First-principles data

* zinc diphosphide [Pna2₁], 600 K: r2SCAN meta-GGA cubic anharmonic force as a percentage of the harmonic force at classical thermal displacements 23, percent 4-phonon contribution to τ⁻¹ of heat-carrying phonons 11, percentage contribution of tunneling to thermal conductivity 1
* Ba2NbN3 [C2/c], at 600 K: r2SCAN meta-GGA cubic anharmonic force as a percentage of the harmonic force at classical thermal displacements 21, percent 4-phonon contribution to τ⁻¹ of heat-carrying phonons 17, percentage contribution of tunneling to thermal conductivity 36
* Ru₃Ti₂Sb₂ [R3m], 300 K: r2SCAN meta-GGA cubic anharmonic force as a percentage of the harmonic force at classical thermal displacements 13, percent 4-phonon contribution to τ⁻¹ of heat-carrying phonons 3, percentage contribution of tunneling to thermal conductivity 1
* AlMnLa₃S₇ [P6₃], 600 K: r2SCAN meta-GGA cubic anharmonic force as a percentage of the harmonic force at classical thermal displacements 25, percent 4-phonon contribution to τ⁻¹ of heat-carrying phonons 11, percentage contribution of tunneling to thermal conductivity 30
* NaI3O8 [P-4], at 300 K: r2SCAN meta-GGA cubic anharmonic force as a percentage of the harmonic force at classical thermal displacements 16, percent 4-phonon contribution to τ⁻¹ of heat-carrying phonons 15, percentage contribution of tunneling to thermal conductivity 39
* ordered MoTe₁.₅Se₀.₅ [P-6m2], 300 K: r²SCAN+rVV10 cubic anharmonic force as a percentage of the harmonic force at classical thermal displacements 14, percent 4-phonon contribution to τ⁻¹ of heat-carrying phonons 3, percentage contribution of tunneling to thermal conductivity 0.00
* Sr₄SbAsO [I4mm], 300 K: r²SCAN+rVV10 cubic anharmonic force as a percentage of the harmonic force at classical thermal displacements 17, percent 4-phonon contribution to τ⁻¹ of heat-carrying phonons 12, percentage contribution of tunneling to thermal conductivity 6
* Hf₂ON₂ [I4/mmm], 600 K: r2SCAN meta-GGA cubic anharmonic force as a percentage of the harmonic force at classical thermal displacements 18, percent 4-phonon contribution to τ⁻¹ of heat-carrying phonons 17, percentage contribution of tunneling to thermal conductivity 3
* NiBaAtO₆ [C2], 600 K: r²SCAN+U cubic anharmonic force as a percentage of the harmonic force at classical thermal displacements 22, percent 4-phonon contribution to τ⁻¹ of heat-carrying phonons 10, percentage contribution of tunneling to thermal conductivity 12
* magnesium chromate [Cmcm], 600 K: r2SCAN meta-GGA cubic anharmonic force as a percentage of the harmonic force at classical thermal displacements 19, percent 4-phonon contribution to τ⁻¹ of heat-carrying phonons 16, percentage contribution of tunneling to thermal conductivity 11
* trivanadium heptoxide [Pmmn], 600 K: r²SCAN+U+rVV10 cubic anharmonic force as a percentage of the harmonic force at classical thermal displacements 22, percent 4-phonon contribution to τ⁻¹ of heat-carrying phonons 14, percentage contribution of tunneling to thermal conductivity 15
* Lu₂GeO₅ [Pnma], 300 K: r2SCAN meta-GGA cubic anharmonic force as a percentage of the harmonic force at classical thermal displacements 14, percent 4-phonon contribution to τ⁻¹ of heat-carrying phonons 3, percentage contribution of tunneling to thermal conductivity 5
* Cr₃FeZn₂O₈ [R-3m], 300 K: r²SCAN+U cubic anharmonic force as a percentage of the harmonic force at classical thermal displacements 15, percent 4-phonon contribution to τ⁻¹ of heat-carrying phonons 5, percentage contribution of tunneling to thermal conductivity 1
* RaTlIO₆ [P312], 600 K: r2SCAN meta-GGA cubic anharmonic force as a percentage of the harmonic force at classical thermal displacements 19, percent 4-phonon contribution to τ⁻¹ of heat-carrying phonons 22, percentage contribution of tunneling to thermal conductivity 27
* manganese silicon nitride [Pna2₁], 600 K: r2SCAN meta-GGA cubic anharmonic force as a percentage of the harmonic force at classical thermal displacements 19, percent 4-phonon contribution to τ⁻¹ of heat-carrying phonons 9, percentage contribution of tunneling to thermal conductivity 2
* VSnO₄ [Cmmm], 600 K: r²SCAN+U cubic anharmonic force as a percentage of the harmonic force at classical thermal displacements 19, percent 4-phonon contribution to τ⁻¹ of heat-carrying phonons 10, percentage contribution of tunneling to thermal conductivity 7
* Zn₂LaPN₄ [I-42m], 300 K: r2SCAN meta-GGA cubic anharmonic force as a percentage of the harmonic force at classical thermal displacements 13, percent 4-phonon contribution to τ⁻¹ of heat-carrying phonons 4, percentage contribution of tunneling to thermal conductivity 2
* terbium disulfide [P2₁/c], 600 K: r2SCAN meta-GGA cubic anharmonic force as a percentage of the harmonic force at classical thermal displacements 22, percent 4-phonon contribution to τ⁻¹ of heat-carrying phonons 10, percentage contribution of tunneling to thermal conductivity 15
* IrSbS₄ [C2/m], 300 K: r²SCAN+rVV10 cubic anharmonic force as a percentage of the harmonic force at classical thermal displacements 13, percent 4-phonon contribution to τ⁻¹ of heat-carrying phonons 4, percentage contribution of tunneling to thermal conductivity 0.00
* half-Heusler ZrFeTe, 300 K: r2SCAN meta-GGA cubic anharmonic force as a percentage of the harmonic force at classical thermal displacements 12, percent 4-phonon contribution to τ⁻¹ of heat-carrying phonons 4, percentage contribution of tunneling to thermal conductivity 1
* chromium(III) sulfide [P-31c], 300 K: r2SCAN meta-GGA cubic anharmonic force as a percentage of the harmonic force at classical thermal displacements 16, percent 4-phonon contribution to τ⁻¹ of heat-carrying phonons 4
* GaMnAg₂Se₄ [I-4], 300 K: r²SCAN+rVV10 cubic anharmonic force as a percentage of the harmonic force at classical thermal displacements 25, percent 4-phonon contribution to τ⁻¹ of heat-carrying phonons 30, percentage contribution of tunneling to thermal conductivity 11
* Zn3CrN4 [Pmn21], at 300 K: r2SCAN meta-GGA cubic anharmonic force as a percentage of the harmonic force at classical thermal displacements 16, percent 4-phonon contribution to τ⁻¹ of heat-carrying phonons 6, percentage contribution of tunneling to thermal conductivity 1
* Sc₅RbTe₈ [C2/m], 600 K: r²SCAN+rVV10 cubic anharmonic force as a percentage of the harmonic force at classical thermal displacements 29, percent 4-phonon contribution to τ⁻¹ of heat-carrying phonons 26, percentage contribution of tunneling to thermal conductivity 30